crystal & space group & case & functional & calculated largest gap near EF [eV] & calculated energy gap between occupied and unoccupied states [eV] & observed \\
\hline
monoclinic potassium metatantalate (KTaO₃) & C2/m, #12 & - & RS-DDH & 6.045 & 6.045 & KTaO3 (perovskite, Pm-3m): band gap 3.5 eV \\
Sn3S4Se2 & - & neutral S-on-Se antisite in a sheet, 36-atom cell & HSE12 & 2.307 & 2.307 & - \\